At the r2SCAN meta-GGA level, Mg dissolved in platinum dialuminide in No. 225 (rich limits set by the pure elements or spontaneous vacancies, ignoring other compounds) (remark: this method missed its lab check) shows a Q (V_Al mechanism, equilibrium, Pt-rich, from the most stable site) of 1.94 eV and an equilibrium activation energy Q for diffusion via Al vacancies in the Al-rich limit, measured from its lowest-energy site of 3.39 eV.